Computed values

1. cubic Cd2GeS4 (Fd-3m, #227): DFT-r2SCAN bulk modulus 78 GPa
2. hexagonal KMgBi (P63/mmc, #194): DFT-r2SCAN bulk modulus 20 GPa